First-principles data

crystal & space group & system & functional & remark & result \\
\hline
isolated W adatom on Ru(0001) whose top layer contains Au at a fraction of 1/4 & - & - & DFT-PBEsol & not checked against measurements; the added element's arrangement is assumed & E$_a$ for hopping along the fast-diffusion direction 2.079 eV; activation barrier for atomic exchange between the adatom and the surface layer 2.428 eV \\
ruthenium cluster (n = 5) on a monolayer MoTe$_2$ support & - & best structure from the search, no reaction with the substrate & rev-vdW-DF2 & the same calculation in r2SCAN+rVV10 missed its lab check; rests on an intact structure that is metastable against reacting with the surface & E$_f$/atom, referenced to the bulk metal 2.76 eV; mean adsorption energy per atom relative to free atoms (positive = exothermic) 4.40 eV; E$_{frag}$ (3 + 2 atoms, fragments adsorbed) 3.87 eV \\
F⁻ attack on a Zr(OH)$_3$-OZr(OH)$_3$ cluster representing ZrO$_2$ with Zr–O bond rupture in aqueous medium & - & microsolvated by 3 extra waters, 1 mol/L etchant, metal binds the entering ligand first & PBE0-D3(BJ)/SMD//B3LYP-D4 & this method missed its lab check; includes the metal's uptake of water; the metal may hold too few waters; forms with a further bridge, which can be much lower, were left out & Gibbs free energy change at 25 °C from the separated reactants to transition state 1 (Zr-F bond-forming step) -1.4 kJ/mol; G(intermediate) − G(separated reactants) at 25 °C (bond intact, new non-aqua ligand on the metal) -72.8 kJ/mol; Gibbs energy at 25 °C of the second transition state, where the zirconium–oxygen bond breaks, referenced to infinitely separated reactants -27.7 kJ/mol \\
bare Rh(111) & - & ordered monolayer of the carboxylic acid C12H22O2 (R-COOH → RCOO* + ½ H2, R = undec-10-enyl), 4.6 molecules per nm², 2 per cell & r²SCAN+rVV10 on rev-vdW-DF2 geometries & not checked against measurements & per-molecule reaction energy ΔE$_r$ (from the uncoated surface and gaseous reactant, ΔE$_r$ < 0 favorable) -1.90 eV; work function of the surface without the monolayer 5.25 eV \\
hydroxylated monoclinic HfO2(-111), with 2.3 terminal OH, 2.3 bridging OH and 2.3 H2O per nm² & - & N atom (in C8H24N4Ta; bonded to 2 C and Ta, and to Hf of the surface) of the adsorbed product of the step O-H* + Ta(NMe2)5 → O-Ta(NMe2)4* + HNMe2, coverage 0.76 per nm² & HSE06 ΔSCF on r²SCAN+rVV10 geometries & not checked against measurements; the product may have lower forms & core-level N 1s binding-energy shift relative to N bonded to 2 C and Ta in gaseous Ta(NMe2)5, a mean over 5 such atoms -0.42 eV \\
Ru2Al3 & I4/mmm & La migration by the vacancy mechanism, on Ru's site, paired with a vacancy of Ru & DFT-r2SCAN & not checked against measurements & E$_b$(solute–vacancy), with E$_b$ > 0 for attraction 1.76 eV \\
fluorinated wurtzite ZnO(10-10) slab, 11.9 F per nm² & - & C atom (in C2H6In; bonded to 3 H and In; C-In 2.15 Å) of reacted InMe3 (split into C2H6In (on F and O) and CH3 (on Zn)), adsorbed at a surface density of 0.75 × 10¹⁴ per cm² & HSE06 ΔSCF on r²SCAN+rVV10 geometries & not checked against measurements; the surface is metastable, as it has a lower form; other products may be lower & C 1s core-level shift relative to C bonded to 3 H and In in gas-phase InMe3 0.87 eV \\
indium gallium oxide (amorphous, 1 In per 5 Ga) & - & O atom (bonded to 3 In and 1 Ga at 2.01 to 2.27 Å), pristine, quenched model 8 & LAK on r²SCAN geometries & such values missed their lab check; a learned potential made the glass & oxygen-17 quadrupolar coupling C_Q 2.74 MHz \\